Simulation summary

At the WC level, ordered Mg0.5Cd0.5Se (space group P-4m2) (-3.6% isotropic strain within the (001) plane) shows a volume of 26.4 A^3/atom.